Calculated properties

Calculations on the 193Ir Mössbauer spectrum of CsIrHF6 (space group P1, no. 1) with DFT-r2SCAN yield an Ir IS vs. Ir metal of -1.70 mm/s.
Calculations on the 193Ir Mössbauer spectrum of Ca2BiIrO6 (space group P21/c, no. 14) with DFT-r2SCAN yield an Ir IS vs. Ir metal of -0.33 mm/s.
With DFT-r2SCAN, we obtain for the 193Ir Mössbauer spectrum of Ir2PdZn9 (space group P4/mmm, no. 123) an Ir IS vs. Ir metal of -0.69 mm/s.
With DFT-r2SCAN, we obtain for the 193Ir Mössbauer spectrum of IrPdPt2 (space group P4/mmm, no. 123) an Ir IS vs. Ir metal of -0.41 mm/s.
With r2SCAN+rVV10, we obtain for the 193Ir Mössbauer spectrum of Sr8IrAu2 (space group C2/m, no. 12) an Ir IS vs. Ir metal of 2.66 mm/s.
Calculations on the 193Ir Mössbauer spectrum of Sr4IrSn8 (space group Pmm2, no. 25) with DFT-r2SCAN yield an Ir IS vs. Ir metal of -0.43 mm/s.
With DFT-r2SCAN, we obtain for the 193Ir Mössbauer spectrum of Nb2Mn3Ir (space group P63/mmc, no. 194) an Ir IS vs. Ir metal of 1.78 mm/s.
Calculations on the 193Ir Mössbauer spectrum of Y3IrPtIn3 (space group P-6, no. 174) with DFT-r2SCAN yield an Ir IS vs. Ir metal of 1.60 mm/s.
Calculations on the 193Ir Mössbauer spectrum of Ba2IrN2 (space group I4/mmm, no. 139) with DFT-r2SCAN yield an Ir IS vs. Ir metal of 3.06 mm/s.
Calculations on the 193Ir Mössbauer spectrum of Tl2IrF6 (space group P-3m1, no. 164) with DFT-r2SCAN yield an Ir IS vs. Ir metal of -1.61 mm/s.
Calculations on the 193Ir Mössbauer spectrum of Ta2NiIr (space group I4/mmm, no. 139) with DFT-r2SCAN yield an Ir IS vs. Ir metal of 1.46 mm/s.
With DFT-r2SCAN, we obtain for the 193Ir Mössbauer spectrum of La3IrSn3Ge2 (space group P-62m, no. 189) an Ir IS vs. Ir metal of -0.29 mm/s.